B2GP-PLYP-D3(BJ)//ωB97X-D3(BJ) run on gas-phase dissociation Pt(C2Me2)(CO)2 → Pt(C2Me2)(CO) + CO, C2Me2: 2-butyne (remark: not checked against measurements) finished: energy required to break the bond at T = 0 K = 1.37 eV